Compound  Space group  System  Functional  Unit cell dimension a [angstrom]  Unit-cell edge length c [angstrom]  ⟨d⟩ from the doped site to its 6 NNs [angstrom]  ΔV/V (per-atom volumes) [%]
ordered Sr₀.₇₅Ca₀.₂₅S  P4/mmm  Se-on-S substitution (next to 6 Sr), substituted fraction x = 1/16  DFT-r2SCAN  4.233  11.94  3.046  0.827